First-principles data

Crystal & System & Theory & Remark & Result \\
\hline
5-layer stack of WS2 in AbA CaC AcA BaB AbA stacking & stacking listed bottom to top, anions in uppercase & rev-vdW-DF2 & not checked against measurements & lattice constant set equal to that of the freestanding monolayer 3.170 Å; binding energy per pair of adjacent layers 22.71 meV Å⁻²; electrostatic potential difference (vacuum above minus vacuum below) 122.4 mV; out-of-plane 2D polarisation (positive upwards) 1.084 pC/m \\
a 4-layer stack of MoS2 in AbA BcB CaC AcA stacking & sites lettered from the bottom, anions in capitals & rev-vdW-DF2 & not checked against measurements & lattice constant set equal to that of the freestanding monolayer 3.163 Å; binding energy per pair of adjacent layers 22.70 meV Å⁻²; electrostatic potential difference (vacuum above minus vacuum below) -126.3 mV; out-of-plane 2D polarisation (positive upwards) -1.118 pC/m \\
5-layer stack of BN in Ab Bc Ca Bc Ca stacking & stacking listed bottom to top, anions in uppercase & optB86b-vdW & not checked against measurements & lattice constant set equal to that of the freestanding monolayer 2.510 Å; binding energy per pair of adjacent layers 25.54 meV Å⁻²; electrostatic potential difference (vacuum above minus vacuum below) 285.2 mV; out-of-plane 2D polarisation (positive upwards) 2.525 pC/m \\
4-layer stack of H-MoTe2 in AbA BcB CbC BcB stacking & stacking listed bottom to top, anions in uppercase & LDA & not checked against measurements & lattice constant set equal to that of the freestanding monolayer 3.465 Å; electrostatic potential difference (vacuum above minus vacuum below) -70.0 mV; out-of-plane 2D polarisation (positive upwards) -0.620 pC/m \\
single-layer MoS$_{2}$ encapsulated by one WS$_{2}$ layer on each side in an AbA CaC AbA sequence & stacking sequence read from the bottom up, capital letters denote anions, lattice-matched by strain & rev-vdW-DF2 & not checked against measurements & in-plane lattice parameter a 3.168 Å; binding energy per pair of adjacent layers 22.51 meV Å⁻²; electrostatic potential difference (vacuum above minus vacuum below) 0.0 mV; out-of-plane 2D polarisation (positive upwards) 0.000 pC/m \\
a 4-layer stack of WSe2 in AbA BcB AbA BcB stacking & sites lettered from the bottom, anions in capitals & rev-vdW-DF2 & not checked against measurements & lattice constant set equal to that of the freestanding monolayer 3.299 Å; binding energy per pair of adjacent layers 22.44 meV Å⁻²; electrostatic potential difference (vacuum above minus vacuum below) -53.5 mV; out-of-plane 2D polarisation (positive upwards) -0.474 pC/m \\
a stack of α-In2Se3 (fourfold side down), α-In2Se3 (fourfold side down) and α-In2Se3 (fourfold side up) (bottom to top) in AbBcA CaAbC BaCcB stacking & sites lettered from the bottom, anions in capitals & optB86b-vdW & not checked against measurements & lattice constant set equal to that of the freestanding monolayer 4.047 Å \\
4-layer stack of InSe in AbbA BccB CbbC BccB stacking & stacking listed bottom to top, anions in uppercase & LDA & not checked against measurements & lattice constant set equal to that of the freestanding monolayer 3.951 Å; electrostatic potential difference (vacuum above minus vacuum below) -13.6 mV; out-of-plane 2D polarisation (positive upwards) -0.120 pC/m \\
a 4-layer stack of MoSe2 in AbA BcB CbC AcA stacking & sites lettered from the bottom, anions in capitals & optB86b-vdW & not checked against measurements & lattice constant set equal to that of the freestanding monolayer 3.291 Å; binding energy per pair of adjacent layers 25.10 meV Å⁻²; electrostatic potential difference (vacuum above minus vacuum below) 0.0 mV; out-of-plane 2D polarisation (positive upwards) 0.000 pC/m \\
MoSe$_{2}$/WSe$_{2}$/MoSe$_{2}$ van der Waals heterostructure with the bottom-to-top stacking sequence AbA/BcB/CbC & stacking sequence read from the bottom up, capital letters denote anions, lattice-matched by strain & r²SCAN+rVV10 & not checked against measurements & in-plane lattice parameter a 3.303 Å; MoSe$_{2}$ layer strain (biaxial) 0.01 %; WSe$_{2}$ layer strain (biaxial) -0.02 %; binding energy per pair of adjacent layers 21.78 meV Å⁻²; electrostatic potential difference (vacuum above minus vacuum below) -47.9 mV; out-of-plane 2D polarisation (positive upwards) -0.424 pC/m \\